Q: What does HSE06-D3//r2SCAN+rVV10 give for SiH2I2 adsorbate on a fluorinated m-ZrO2(-111) slab, 18.0 F atoms/nm² (adsorbed as the whole molecule, 0.75 per square nanometre) (remark: not checked against measurements; the surface is metastable, as it has a lower form)?
A: The E_ads (negative for stable adsorption) is -0.77 eV.